Compound & Symmetry & Case & Theory & Remark & Result \\
\hline
bare Co(0001) facet & - & reaction TiCl4 → TiCl3* + Cl* (dissociative adsorption), 0.84 nm² supercell & rev-vdW-DF2//r²SCAN+rVV10 & not checked against measurements & E_ads before reaction (negative = bound) -2.35 eV; E(product) − E(separated reactants) -2.28 eV; E(product, best site found) − E(separated reactants) -2.35 eV \\
a 4-atom Mg cluster on bare θ-TaN(0001), ending in Ta & - & unreacted with the surface & r²SCAN+rVV10 & this method missed its lab check; the slab's magnetism may be an artefact; the heaped form may be barely stable, or a saddle & energy of the heaped or upright form relative to the flat-lying form 1.65 eV \\
gaseous Mo(iPrCp)2 & - & name: bis(isopropylcyclopentadienyl)molybdenum & binary-encounter-Bethe (BEB) theory on G0W0 levels//ωB97X-D3(BJ) & not checked against measurements & σ_ion (total, electron impact, 8 eV) 1.11 Å²; σ_ion (total, electron impact, 10 eV) 3.20 Å²; σ_ion (total, electron impact, 12 eV) 5.64 Å²; σ_ion (total, electron impact, 15 eV) 11.4 Å²; σ_ion (total, electron impact, 20 eV) 22.2 Å²; σ_ion (total, electron impact, 30 eV) 37.1 Å² \\
amorphous Ga-Zn oxide (Ga:Zn = 2:1) & - & Ga atom (bonded to 4 O; 2.88 Å from the defect) at interstitial H (charge -1; as H on metal; nearest metals Zn at 1.6 Å, Ga at 1.9 Å, Ga at 2.9 Å, Ga at 2.9 Å and Ga at 3.0 Å) & LAK on r²SCAN geometries & such values missed their lab check; a learned potential made the glass; usually not the lowest form at this charge; the sign means little, as η is near 1 & ⁷¹Ga C_Q -15.1 MHz \\
bare InAs(110) surface & - & C atom (in C6H18HfN3; bonded to 3 H and N; one of 6 alike) of the adsorbed product of the step Hf(NMe2)4 → Hf(NMe2)3* + NMe2*, adsorption density 0.64 nm⁻² & HSE06 ΔSCF on r²SCAN+rVV10 geometries & not checked against measurements; the product may have lower forms & core-level C 1s binding-energy shift relative to C bonded to 3 H and N in gaseous Hf(NMe2)4, a mean over 8 such atoms -0.60 eV \\
Si(110), with one F on each top Si atom & - & etch step (*Si)(*SiF)2SiF + H2O(g) → (*Si)(*SiF)2Si(OH) + HF(g) (H2O replacing F), 1.25 nm² cell & r²SCAN+rVV10 & - & Si-O distance at the transition state (a bond that the reaction forms) 1.82 Å; F-H distance at the transition state (a bond that the reaction forms) 1.41 Å; scissile O–H bond length in the transition structure 1.05 Å; scissile Si–F bond length in the transition structure 2.21 Å; lower-bound value of the transition structure's imaginary frequency 272 cm^-1 \\
α-Al2O3 & R-3c & C on O's site next to Ca on Al's site, charge -1, spin 1, about C1 symmetry, nucleus: C with 3 Al at 1.91 to 2.08 Å and 1 Ca at 2.34 Å, part of the defect and with the most spin & r²SCAN on HSE06 geometries & in a test radical the isotropic part was over 25% off the all-electron value & isotropic HFCC for ¹³C 80.0 MHz; b(¹³C) (where A∥ = a + 2b) -36.0 MHz \\
interstitial cobalt impurity in amorphous hydrogenated silicon-rich nitride (SiN:H, 13% H) & - & Fermi energy at midgap & DD-PBE0 on r²SCAN geometries & not checked against measurements; the glass is a bond-switching model; no lower charge was tried; this method may prefer other sites & preferred charge state -1 e \\